Computed values

When Mg₃Cu₄S₅Se₂ [R3m] is calculated with PBEsol, the volume is 20 Å3/atom.

We ran r2SCAN-L on LaAuCdGe2 [I-4m2] (remark: doubtful: it includes the strain energy of another functional's geometry) and found that its enthalpy of formation is -0.5 eV atom⁻¹.

We ran rev-vdW-DF2 on ZnAl₂SnO₆ [P3̄m1] (+1.6% equibiaxial strain in (0001)) and found that its minimum optical phonon frequency ω_min at the Γ point (imaginary modes negative) is 59.42 1/cm.

We ran HSE06 on MgBeGe₂P₄ [I4̄] (-2% equibiaxial strain in (110)) and found that its theoretical minimum direct energy gap is 1.674 eV, its energy difference ΔE with respect to the unstrained lattice is 8.543 meV/atom and its average in-plane stress (σxx + σyy)/2 (tensile > 0) is -3.520 GPa.

When Sc₂TeSeH₂ [P6̄m2] is calculated with LDA, the volume is 14 Å3/atom.

We ran r2SCAN+SOC on TiGaSi [Cmcm] and found that its volume is 15 Å3/atom.

When Sr3CaS2O2 [Cmmm] is calculated with MACE-MPA-0+D3(BJ) (machine-learned potential) (remark: doubtful: the cell and its end members may not have kept one structure), the alloy formation enthalpy from the Cmmm parent compounds Sr₃CaO₄ and Sr₃CaS₄ is 246.3 meV/atom.

We ran PBEsol on Ti₅WCu₂ [I4/mmm] and found that its minimum optical phonon frequency ω_min at the Γ point (imaginary modes negative) is 58.11 1/cm, its phonon contribution to the basal-plane electrical resistivity at room temperature is 57.60 μΩ·cm, its ρc (phonon-limited, 300 K) is 79.78 μΩ·cm, its electron-phonon coupling constant λ is 0.829 and its 300 K electron mean free path is 1.639 nm.

We ran vdW-DF-cx on TiNiCuAl [F4̄3m] (at a pressure of 8 GPa) and found that its DOS within ~0.2 eV of EF is 0.489 states/eV per atom and its ⟨vF⟩ is 3.196 10⁵ m/s.

We ran HSE06 on SrInGeH [P3m1] and found that its enthalpy of formation is -0.4 eV atom⁻¹.

We ran PBEsol on V₃MoO₆ [R3] and found that its enthalpy of formation is -2.2 eV atom⁻¹.

When Mg₂STe [R3m] is calculated with r2SCAN, the volume is 28 Å3/atom.

We ran PBEsol+SOC on HIrS₂ [P3m1] (remark: doubtful) and found that its hole effective mass (harmonic mean over directions) is 1.050 m_e.

When NaICl [P1] is calculated with HISS, the theoretical minimum direct energy gap is 3.502 eV, the hole effective mass (harmonic mean over directions) is 0.933 m_e, the polycrystalline shear modulus in the Voigt-Reuss-Hill approximation is 3.39 GPa, the Hill Young's modulus EH is 9.09 GPa, the polycrystalline Poisson's ratio ν (Hill average) is 0.341 and the vL (polycrystal) is 2.136 km/s.

We ran PBEsol on La₂PdPtIn₂Ga₄ [C222] and found that its DOS within ~0.4 eV of EF is 0.469 states/eV per atom, its polycrystalline shear modulus in the Voigt-Reuss-Hill approximation is 42.93 GPa, its Hill Young's modulus EH is 112.1 GPa, its Γ-point frequency of the computational cell's topmost phonon branch is 245.3 1/cm, its alloy formation enthalpy from the I4̄m2 parent compounds LaPdInGa₂ and LaPtInGa₂ is -0.711 meV/atom and its polycrystalline Poisson's ratio ν (Hill average) is 0.305.

We ran SevenNet-l3i5 (machine-learned potential) on La6Zn4AlIn [I4/mmm] and found that its minimum optical phonon frequency ω_min at the Γ point (imaginary modes negative) is 43.60 1/cm.